{"formula": "CoSi", "sg": "P213, cubic", "case": "oxygen at an interstitial site (O_i), ground-state configuration, O adjacent to 2 Si and 2 Co, O2 gas as the O reservoir", "xc": "r²SCAN", "remark": "not checked against measurements", "solution energy E_sol excluding zero-point energy [eV]": 1.23, "dissolution energy including zero-point vibrational energy [eV]": 1.29}
{"formula": "SiF3I_ads → SiF2I_ads + F_ads on silicon-terminated CoSi2(111)", "xc": "RPBE//rev-vdW-DF2", "remark": "a lower path, on which other bonds change too, may exist", "Ea,app (from the gas-phase reactant) [eV]": 1.50}